Computed values

[HSE06 on r2SCAN geometries] amorphous Ga-Zn oxide (Ga:Zn = 1:1), O atom (bonded to 2 Ga and 2 Zn; 3.12 Å from the defect) at interstitial H (charge -1; as H on metal; nearest metals Zn at 1.6 Å, Zn at 2.2 Å, Zn at 2.4 Å, Zn at 2.8 Å and Ga at 2.8 Å) (remark: such values missed their lab check; a learned potential made the glass; usually not the lowest form at this charge; includes a lasting rearrangement of the glass): quadrupole coupling C_Q of ¹⁷O = -3.55 MHz
[LAK on r2SCAN geometries] amorphous InGaZnO_x (In/Ga/Zn molar ratio 3/1/1), O atom (bonded to 3 In, 1 Ga and 1 Zn; 3.99 Å from the defect) at an O vacancy holding one H (charge +1; as H on metal; the missing O was bonded to 4 In; nearest metals In at 2.1 Å, In at 2.3 Å, In at 2.3 Å, In at 2.5 Å and In at 3.1 Å) (remark: such values missed their lab check; a learned potential made the glass): quadrupole coupling C_Q of ¹⁷O = 1.37 MHz
[r2SCAN with semicore states] amorphous ternary oxide containing gallium and zinc in a mole ratio of 1 to 5, O atom (bonded to 2 Ga and 1 Zn at 1.84 to 2.08 Å), defect-free quenched configuration #4 (remark: such values missed their lab check; a learned potential made the glass): quadrupole coupling C_Q of ¹⁷O = -3.54 MHz
[HSE06 on r2SCAN geometries] amorphous ternary oxide containing indium and zinc in a mole ratio of 1 to 2, O atom (bonded to 2 In and 2 Zn; 3.86 Å from the defect) at an O vacancy (charge 0; the missing O was bonded to 2 In and 2 Zn; nearest metals Zn at 1.7 Å, In at 2.1 Å, In at 2.1 Å, Zn at 2.7 Å and Zn at 3.3 Å) (remark: such values missed their lab check; a learned potential made the glass; it may ionize in a larger cell): quadrupole coupling C_Q of ¹⁷O = 1.60 MHz
[LAK on r2SCAN geometries] amorphous ternary oxide containing indium and gallium in a mole ratio of 2 to 1, O atom (bonded to 2 In and 2 Ga; 3.70 Å from the defect) at an O vacancy (charge +2; the missing O was bonded to 3 In and 1 Ga; nearest metals Ga at 1.8 Å, In at 2.1 Å, In at 2.1 Å, In at 2.6 Å and Ga at 3.8 Å) (remark: such values missed their lab check; a learned potential made the glass; includes a lasting rearrangement of the glass): quadrupole coupling C_Q of ¹⁷O = -1.28 MHz
[r2SCAN with semicore states] amorphous form of Ga2O3, O atom (bonded to 3 Ga at 1.85 to 2.00 Å) (the higher in coupling of 2 such), defect-free quenched configuration #5 (remark: such values missed their lab check; a learned potential made the glass): quadrupole coupling C_Q of ¹⁷O = 6.28 MHz
[LAK on r2SCAN geometries] amorphous InGaZnO_x (In/Ga/Zn molar ratio 2/1/2), O atom (bonded to 2 Ga and 2 Zn; 3.43 Å from the defect) at an O vacancy with one H 3.5 Å away (charge -1; as H on metal; the missing O was bonded to 2 In and 1 Zn; the metals nearest to the vacant site are In at 1.6 Å, Zn at 1.7 Å, Zn at 1.8 Å, In at 3.6 Å and Zn at 4.0 Å) (remark: such values missed their lab check; a learned potential made the glass; metals trap two of the electrons, and in HSE06 such forms are almost never as stable as charge +1): quadrupole coupling C_Q of ¹⁷O = 1.94 MHz
[DFT-r2SCAN] amorphous In-Ga-Zn oxide (In:Ga:Zn = 3:2:1), O atom (bonded to 3 In and 1 Ga; 2.65 Å from the defect) at interstitial H (charge -1; as H on metal; nearest metals Ga at 1.6 Å, Ga at 2.9 Å, In at 3.0 Å, Zn at 3.5 Å and Ga at 3.5 Å) (remark: such values missed their lab check; a learned potential made the glass; usually not the lowest form at this charge): quadrupole coupling C_Q of ¹⁷O = 1.57 MHz, field-gradient asymmetry η = 0.84
[r2SCAN with semicore states] amorphous InGaZnO_x (In/Ga/Zn molar ratio 1/4/1), O atom (bonded to 1 In and 2 Ga at 1.87 to 2.06 Å), defect-free quenched configuration #4 (remark: such values missed their lab check; a learned potential made the glass): quadrupole coupling C_Q of ¹⁷O = 4.08 MHz
[HSE06 on r2SCAN geometries] amorphous In-Zn oxide (In:Zn = 5:1), O atom (bonded to 3 In and 1 Zn; 3.03 Å from the defect) at an O vacancy (charge 0; the missing O was bonded to 1 In and 2 Zn; nearest metals Zn at 1.6 Å, Zn at 1.6 Å, In at 1.8 Å, In at 3.1 Å and In at 3.6 Å) (remark: such values missed their lab check; a learned potential made the glass; the sign means little, as η is near 1): quadrupole coupling C_Q of ¹⁷O = 1.34 MHz
[HSE06 on r2SCAN geometries] amorphous InGaZnO_x (In/Ga/Zn molar ratio 1/3/6), O atom (bonded to 2 Ga and 1 Zn; 2.90 Å from the defect) at an O vacancy holding one H (charge -1; as H on metal; the missing O was bonded to 1 Ga and 3 Zn; nearest metals Zn at 1.5 Å, Ga at 1.7 Å, Zn at 2.0 Å, Zn at 2.3 Å and Ga at 3.4 Å) (remark: such values missed their lab check; a learned potential made the glass; metals trap two of the electrons, and in HSE06 such forms are almost never as stable as charge +1): quadrupole coupling C_Q of ¹⁷O = 6.11 MHz
[LAK on r2SCAN geometries] amorphous ternary oxide containing indium and gallium in a mole ratio of 3 to 1, O atom (bonded to 4 In at 2.12 to 2.39 Å), defect-free quenched configuration #5 (remark: such values missed their lab check; a learned potential made the glass): quadrupole coupling C_Q of ¹⁷O = 1.02 MHz